crystal, symmetry, case, method, remark, calculated electronic band gap [eV], measured
tetragonal CaRhSi, "P4/nmm, no. 129", "(100)-oriented surface, 10.2 Å film", HISS, -, 0.00, -
hexagonal ZrPd₂Sb, "P6₃/mmc, no. 194", "(101̄0)-oriented surface, 7.7 Å film", DFT-HSE06, -, 0.00, -
tetragonal Na₂TlPO₄, "I4̄2m, no. 121", "(100)-oriented surface, 8.4 Å film", HISS+SOC, -, 3.54, -
orthorhombic Ni₃PtS₄, "Fmmm, no. 69", -, DFT-PBEsol, -, 0.00, -
monoclinic SnGeSe₂, "P2₁/c, no. 14", "2D slab, 2 layers", HISS, -, 1.79, -
CdHg3S2Te2, R3m, -, DFT (LDA), -, 0.00, -
tetragonal CoSn₄, "I4₁/acd, no. 142", -, HSE12, -, 0.00, -
CuAl2Se3I, Cm, -, DFT-HSE06, -, 2.35, -
trigonal nickel diselenide (NiSe₂), "P3̄m1, no. 164", -, HISS, -, 0.00, -
BaPtZnIn, R3m, "(11-20) surface, 9.0 Å film", vdW-DF3-opt2, -, 0.00, -
Rb2Li2SiO4, P-1, -, PBE0, -, 6.50, -
monoclinic Cs₂SrPb₂Se₄, "C2/m, no. 12", "(100)-oriented surface, 8.3 Å film", DFT-HSE06, -, 2.19, -
ScAlGe, C2/m, "(100) surface, 4.1 Å film", DFT (LDA), -, 0.00, -
rock salt uranium antimonide, -, -, HISS, -, 0.00, "band gap = 0 eV (NaCl type, metallic, no gap)"
monoclinic SrCuBiSe₃, "P2₁/m, no. 11", -, DFT-HSE06, -, 1.50, -
monoclinic MgSbSe₂I, "C2/m, no. 12", "(010)-oriented surface, 6.1 Å film", DFT-HSE06, -, 1.16, -
Y3GaAl3N7, Cm, -, DFT-HSE06, -, 3.27, -
Sc2Hf2BiAs, Imma, -, DFT-HSE06, -, 0.00, -
rhombohedral InAl₃P₂As₂, "R3m, no. 160", "(112̄0)-oriented surface, 4.0 Å film", DFT-r2SCAN, -, 2.37, -
rhombohedral Zr₆AlO, "R3̄, no. 148", "(112̄0)-oriented surface, 8.4 Å film", HISS, -, 0.00, -
orthorhombic La₂PdAs, "Cmcm, no. 63", -, DFT-HSE06, -, 0.00, -
tetragonal NaAcPb₂S₄, "I4/mmm, no. 139", "(100)-oriented surface, 5.9 Å film", HSEsol, -, 2.60, -
cubic HfPdCuGa, "F4̄3m, no. 216", "(110)-oriented surface, 8.8 Å film", DFT-PBEsol, -, 0.00, -
orthorhombic sodium copper trifluoride (NaCuF₃), "Pnma, no. 62", "(001)-oriented surface, 5.4 Å film", PBEsol+U, "doubtful: the run may have ended in a false, metastable or unconverged electronic or spin state", 0.00, -